Calculated properties

| Crystal | Space group | Theory | Calculated electronic band gap [eV] |
|---|---|---|---|
| ZnBe2Se3 | Cc | DD-r2SCANH with spin-orbit coupling | 3.91 |
| K3Na5Ba4O8 | P-3m1, trigonal | HSE | 3.71 |
| In8Ga3N11 | P21, monoclinic | DD-RSH-CAM with spin-orbit coupling | 1.22 |
| Cs2MnSe2 | Ibam | HSE | 3.20 |
| Sn4SF6 | R3, rhombohedral | DD-r2SCANH with spin-orbit coupling | 3.88 |
| Sc3Mn4Fe14In4Sn14 | Amm2, orthorhombic | r²SCAN | 0.00 |
| Mg5Zn2O7 | R-3m, rhombohedral | HSE | 5.08 |
| CmHf6TaO16 | P1 | HSE | 4.96 |
| Rb7Cu5Nb4O4Te12 | P42/mcm, tetragonal | HSE | 1.37 |
| CaCu2O4 | Ccce, orthorhombic | GGA-PBEsol | 0.31 |
| Rb2In3Re5O20 | C2/c, monoclinic | r²SCAN | 2.40 |
| CuIn4Nb5O20 | P2/c, monoclinic | HSE | 2.11 |
| Cd2GeAs4 | Pnma, orthorhombic | HSE | 0.67 |
| Sr4ScIrSb2O12 | R-3, rhombohedral | HSE | 2.58 |
| NaNbTe2 | R3m | HSE | 0.87 |
| α-LaB3O6 | - | G0W0 with spin-orbit coupling | 8.79 |